DFT results

At the LDA level, Ru2Co in C2/c shows a computed band gap of 0.00 eV.
According to rVV10, Ta2AuSi in P4/mmm has a computed band gap of 0.00 eV.
According to r²SCAN, ordered Ge0.25Si0.75 in P3m1 has a computed band gap of 0.54 eV.
According to HSE06, SrCaBi2O6 in R3 has a computed band gap of 3.30 eV.